| compound | symmetry | method | shear modulus μ [GPa] | modulus of elasticity in tension [GPa] | Poisson's ratio | ρ_calc [g cm⁻³] | inverse volume compressibility [GPa] | universal anisotropy index A^U | observed |
|---|---|---|---|---|---|---|---|---|---|
| HfNiRhPd | Pmmm, no. 47 | r²SCAN | 99.5 | 257 | 0.29 | 12.7 | 206 | 0.42 | - |
| Nb3AlC | Cmcm | r²SCAN | 104 | 266 | 0.28 | 7.01 | 197 | 0.59 | - |
| Ca2Ag4Zn3Al | P-4m2, no. 115 | r²SCAN | 10.6 | 30.1 | 0.42 | 6.02 | 63.4 | 13 | - |
| HfAuAl | P-6m2, no. 187 | r²SCAN | 74.4 | 191 | 0.28 | 12.4 | 144 | 0.12 | - |
| LiYS2 | R-3m, no. 166 | r²SCAN | 31.0 | 77.3 | 0.25 | 3.25 | 49.7 | 0.88 | - |
| Fr6SnCl8 | R-3, no. 148 | r²SCAN+rVV10 | 4.9 | 13.4 | 0.37 | 4.88 | 17.0 | 5.5 | - |
| α2-Au3Zn | - | r²SCAN | 34.7 | 96.4 | 0.39 | 16.4 | 144 | 0.25 | - |
| Ca2LaZn3 | P4/mmm | r²SCAN | 22.0 | 55.5 | 0.26 | 4.57 | 38.9 | 0.85 | - |
| Mn2HfTaO8 | Cmmm, no. 65 | r²SCAN+U | 98.9 | 255 | 0.29 | 7.49 | 197 | 1.8 | - |
| MgFe2Cr3O8 | Cm, no. 8 | r²SCAN+U | 69.7 | 186 | 0.33 | 4.71 | 186 | 0.62 | - |
| MnHf4N5 | I4/m, no. 87 | r²SCAN | 164 | 406 | 0.24 | 12.2 | 259 | 0.11 | - |
| Li2TeO4 | P4122, no. 91 | r²SCAN | 46.0 | 115 | 0.25 | 4.51 | 75.0 | 0.40 | density = 4.48 g/cm³ (tetragonal, distorted inverse spinel, measured density) |
| SrNiN | Pnma | r²SCAN | 37.3 | 96.2 | 0.29 | 5.11 | 75.4 | 0.17 | - |
| NiV2Se4S2 | C2/m, no. 12 | r²SCAN+rVV10 | 22.6 | 58.1 | 0.28 | 5.32 | 37.0 | 3.1 | - |
| Al6Ge5 | R-3c, no. 167 | r²SCAN | 50.1 | 123 | 0.22 | 3.95 | 73.8 | 0.16 | - |
| La2ScSn2 | P4/mbm, no. 127 | r²SCAN | 39.4 | 97.3 | 0.23 | 6.09 | 61.1 | 0.44 | - |